{"formula": "hexagonal La2O3", "sg": "P-3m1", "case": "Hf on La's site next to interstitial H, charge -1, spin 1/2, about Cs symmetry, nucleus: La with 7 O at 2.39 to 2.93 Å, with the most spin, mean of 2 alike", "xc": "PBEsol on HSE06 geometries", "remark": "hardly checked against measurements for such a metal; a lower, rearranged state exists; the cell is far too small for this state; the orbital term is left out, and may be large; the isotropic part lacks core polarization", "A_iso(¹³⁹La) [MHz]": 21.9, "axial component T of the ¹³⁹La A-tensor (A∥ = a_iso + 2T) [MHz]": 8.57}